DFT results

Within RPBE//rev-vdW-DF2, EtCpH adsorbed on Ni/Si-terminated NiSi(111) precovered with 1.9 (EtCp) per nm² (1.54 nm² cell, EtCpH: 1-ethylcyclopentadiene) (remark: the same calculation in rev-vdW-DF2 missed its lab check on clean surfaces; the clean surface's cell may differ in width) is found to have a change in adsorption energy from the clean surface (positive if weaker) of 0.69 eV.
Mo(C6H6) adsorbed on Mo(110) with an O precoverage of 11.4 nm⁻² (in-plane cell area 1.75 nm²) was studied in optB88-vdW//rev-vdW-DF2 (remark: the same calculation in rev-vdW-DF2 missed its lab check on clean surfaces; the layer rearranges into a higher form than its reference, and a lower one may exist; an adsorbate's ring lies on the surface, and has nearly left its metal; the layer has a lower arrangement that the search missed; the clean surface was searched harder than the layer; the clean surface's cell may differ in width; it binds differently on the clean surface), where its change in adsorption energy from the clean surface (positive if weaker) equals 0.90 eV.
SiHI2(ads) on Si-terminated t-MoSi2(112) (I precoverage = 5.6 nm⁻²) (in-plane cell area 1.24 nm²) was studied in rev-vdW-DF2 (remark: this method missed its lab check on clean surfaces; the surface itself rearranges; the layer rearranges into a higher form than its reference, and a lower one may exist; an adsorbed state may be short-lived; the search may have missed a lower arrangement of the layer), where its change in adsorption energy from the clean surface (positive if weaker) equals 1.22 eV.
Within RPBE//rev-vdW-DF2, Nb(CH3)3Cl2 on the CH3-modified NbSi2(10-12) slab (silicon termination, initial CH3 surface density 6.5 per nm²) (in-plane cell area 1.53 nm²) (remark: the same calculation in rev-vdW-DF2 missed its lab check on clean surfaces; the surface itself rearranges; may include a further rebuilding of the surface; it binds differently on the clean surface) is found to have a change in adsorption energy from the clean surface (positive if weaker) of -0.15 eV.